orthorhombic Mo2PtCu (space group Pmm2, no. 25) was studied in PBEsol, where its bulk modulus B0 equals 266 GPa.
Within PET-OMAD-S (machine-learned potential), tetragonal PbLaO2Br (space group I4mm, no. 107) is found to have a bulk modulus B0 of 37 GPa.
Within PBEsol, ZnGa2SnN4 (space group Pmm2) is found to have a bulk modulus B0 of 162 GPa.
tetragonal MoGeAs (space group P4/nmm, no. 129) was studied in MACE-MPA-0 (machine-learned potential), where its bulk modulus B0 equals 198 GPa.
Within PBEsol, tetragonal Ta2NbMo3 (space group P4/mmm, no. 123) is found to have a bulk modulus B0 of 243 GPa.
rhombohedral Sr2AsBr (space group R-3m, no. 166) was studied in PBEsol, where its bulk modulus B0 equals 30 GPa.
Within SevenNet-0 (machine-learned potential), monoclinic Ta6ZnGa2Al3 (space group C2, no. 5) is found to have a bulk modulus B0 of 143 GPa.
Within PBEsol, monoclinic Ca2N2H (space group C2/c, no. 15) is found to have a bulk modulus B0 of 55 GPa.
trigonal ordered PdTe1.75Se0.25 (space group P3m1, no. 156) was studied in PET-OMAD-S (machine-learned potential), where its bulk modulus B0 equals 72 GPa.
Zn8SeTe7 (space group P-42m) was studied in PBEsol, where its bulk modulus B0 equals 52 GPa.
Within PBEsol, tetragonal Cd4PbS5 (space group I4/mmm, no. 139) is found to have a bulk modulus B0 of 75 GPa.
Within r²SCAN, MoPt (space group Pmma) is found to have a bulk modulus B0 of 297 GPa.
ZrAgZn2 (space group Fm-3m) was studied in PET-OMat-S (machine-learned potential), where its bulk modulus B0 equals 102 GPa.
Within PBEsol, tetragonal ordered Ba0.5Sr0.5NiSi (space group P4mm, no. 99) is found to have a bulk modulus B0 of 26 GPa.
monoclinic BClBrI (space group P21/m, no. 11) was studied in rVV10, where its bulk modulus B0 equals 9 GPa.
Within PBEsol, tetragonal RuRhGa2 (space group P4/mmm, no. 123) is found to have a bulk modulus B0 of 222 GPa.
Within SG4, hexagonal SrPdO3 (space group P6322, no. 182) is found to have a bulk modulus B0 of 96 GPa.
GaAl2As3 (space group Pmn21) was studied in PET-OMat-S (machine-learned potential), where its bulk modulus B0 equals 64 GPa.
Within PET-OMat-S (machine-learned potential), tetragonal SrPbSe2 (space group P4/mmm, no. 123) is found to have a bulk modulus B0 of 42 GPa.
Within PET-MAD-S 1.6 (machine-learned potential), tetragonal BaCu2InSn (space group I-4m2, no. 119) is found to have a bulk modulus B0 of 53 GPa.
orthorhombic AlGaNAs (space group Pmc21, no. 26) was studied in PET-OMat-S (machine-learned potential), where its bulk modulus B0 equals 102 GPa.
K5AuO2Te (space group P4/mmm) was studied in PBEsol, where its bulk modulus B0 equals 25 GPa.
TiAuAl (space group F-43m) was studied in LDA, where its bulk modulus B0 equals 140 GPa.
Within MACE-MPA-0 (machine-learned potential), hexagonal TiRuAl (space group P-62m, no. 189) is found to have a bulk modulus B0 of 144 GPa.
Within PBEsol, Sc2AsS (space group R-3m) is found to have a bulk modulus B0 of 99 GPa.
half-Heusler NbIrGe was studied in PBE0+SOC, where its bulk modulus B0 equals 215 GPa.
Al3P2As (space group I-4m2) was studied in PBEsol, where its bulk modulus B0 equals 82 GPa.
Within PET-OMat-S (machine-learned potential), rhombohedral ordered In0.75Ga0.25As0.75Sb0.25 (space group R3m, no. 160) is found to have a bulk modulus B0 of 47 GPa.
tetragonal Ti3Cu2 (space group I4/mmm, no. 139) was studied in HSE06, where its bulk modulus B0 equals 132 GPa.
Within PBEsol, tetragonal TaW2Ga (space group P4/mmm, no. 123) is found to have a bulk modulus B0 of 242 GPa.
Within PBEsol, monoclinic WNb5 (space group C2/m, no. 12) is found to have a bulk modulus B0 of 200 GPa.
Within r²SCAN, rock-salt strontium monoselenide (space group Fm-3m, no. 225) is found to have a bulk modulus B0 of 45 GPa. Experiment gives it a bulk modulus of 46.7 GPa (298 K, isothermal).